{"formula": "bulk AlN in the wurtzite structure", "case": "stress-free", "xc": "r2SCAN+rVV10", "remark": "not checked against measurements", "edge a of its 4-atom cell [Å]": 3.101, "edge b of its 4-atom cell [Å]": 3.101, "edge c of its 4-atom cell [Å]": 4.968}